DFT results

r²SCAN with spin–orbit coupling predicts that p-type transport in SrTaF7 in P21/m, #11 (remark: The holes are so heavy that they may hop rather than move in bands, which the calculation assumes) has a thermopower S with 1e+18 carriers/cm³ at 900 K of 858 μV K⁻¹, a thermopower S with 1e+19 carriers/cm³ at 900 K of 660 μV K⁻¹, a thermopower S with 1e+20 carriers/cm³ at 900 K of 462 μV K⁻¹ and a thermopower S with 1e+21 carriers/cm³ at 900 K of 265 μV K⁻¹.